## monoclinic zirconia
an optimally tuned hybrid (PBE-based) results
short-range HFX fraction αSR (tuned): 24.5 %
second central moment of the Wannier function used in the tuning procedure: 1.11 Å²